## monoclinic CoBaO2 [No. 5], (20-1)-oriented surface
DFT (r2SCAN) results
surface energy: 0.73 J/m²

## orthorhombic Pd2Li2H [No. 64], (221)-oriented surface
DFT (PBEsol) results
surface energy: 1.08 J/m²

## monoclinic Co5Mo6Si7 [No. 12], (010)-oriented surface, non-spin-polarized
DFT (r2SCAN) results
surface energy: 2.48 J/m²

## monoclinic TiPd2O6 [No. 10], (10-1)-oriented surface
DFT (r2SCAN) results
surface energy: 1.06 J/m²